First-principles data

PBEsol gives Ta3HfSb4 (space group R3) a bulk modulus K of 150 GPa.

PBEsol gives Nb2TaAs (space group I-4) a bulk modulus K of 206 GPa.

EAM (force field) predicts that Cu2PtPd2 (space group Pm) has a bulk modulus K of 173 GPa.

PBEsol gives Hf4ZrCo5 (space group P4/mmm) a bulk modulus K of 152 GPa.

MACE-MPA-0 (machine-learned potential) predicts that SnNbTaO6 (space group C2) has a bulk modulus K of 92 GPa.

r2SCAN predicts that AlLa3S6 (space group R3) has a bulk modulus K of 61 GPa.

r2SCAN gives Pd3PtLa4 (space group Pmm2) a bulk modulus K of 74 GPa.

PET-OMat-S (machine-learned potential) gives In5TiSc4 (space group P4/mmm) a bulk modulus K of 68 GPa.

HSE06 predicts that A15 W3Si (space group Pm-3n) has a bulk modulus K of 306 GPa.

HSE06 predicts that CmCd3O4 (space group Pm-3m) has a bulk modulus K of 136 GPa.

PET-OMAD-S (machine-learned potential) predicts that MoZr2Ge6 (space group C222) has a bulk modulus K of 129 GPa.

EAM (force field) predicts that Pt4NiPd4 (space group I4/mmm) has a bulk modulus K of 263 GPa.

MACE-MPA-0 (machine-learned potential) gives Pt2Pd4Fe2V (space group C2/m) a bulk modulus K of 183 GPa.

PET-OMAD-S (machine-learned potential) gives Y2PtTe (space group R3m) a bulk modulus K of 70 GPa.

PET-OMat-S (machine-learned potential) gives FeZrH (space group Pmma) a bulk modulus K of 129 GPa.

PBEsol predicts that InGa7 (space group I4/mmm) has a bulk modulus K of 57 GPa.

LDA gives TiSbSe4 (space group C2/m) a bulk modulus K of 44 GPa.

HSE06 predicts that Ni2Cu2IrTa (space group Imm2) has a bulk modulus K of 242 GPa.

PBEsol gives CuPt3Y2 (space group P63/mmc) a bulk modulus K of 162 GPa.

PBEsol gives Y2SrO4 (space group Fd-3m) a bulk modulus K of 117 GPa.

PET-OMAD-S (machine-learned potential) predicts that AuAgPt3 (space group Cm) has a bulk modulus K of 209 GPa.

PBEsol predicts that Mn5WTi4 (space group P4/mmm) has a bulk modulus K of 194 GPa.

PET-OMat-S (machine-learned potential) predicts that Ga4Ba3Si2 (space group C2/m) has a bulk modulus K of 39 GPa.

GFN1-xTB (tight binding) gives Al3BP4 (space group Cm) a bulk modulus K of 84 GPa.